Simulation summary

Calculations on C26H42N4 (space group P-1) with r2SCAN+rVV10 yield a B/G of 2.24, a longitudinal sound velocity of 3.95 km/s, a vt of 2.09 km/s, a Debye-averaged speed of sound of 2.34 km/s, a Debye characteristic temperature of 352 K and a κ_min of 1.2 W m⁻¹ K⁻¹. With r2SCAN shifted to the HSE06 gap, we obtain for Rb2CeO3 (space group C2/m) a long-wavelength limit of the optical refractive index n∞ of 1.88, a high-frequency dielectric constant ε∞ of 3.54, an index of refraction at 589 nm of 1.93, an optical anisotropy Δn in the long-wavelength limit of 0.087, a birefringence at a wavelength of 589 nm of 0.105 and a constringence of 22. With r2SCAN+rVV10, we obtain for NpHCl2 (space group P63/mmc) an energy above the hull (EAH) of 9 meV/atom, a cohesive energy Ec of 4.35 eV per atom, a density ρ of 6.05 g/cm³ and a formation energy with SOC of -1.830 eV per atom. With r2SCAN+rVV10, we obtain for C6H8Cl2N2Pd (space group P2/c) a density ρ of 2.24 g/cm³.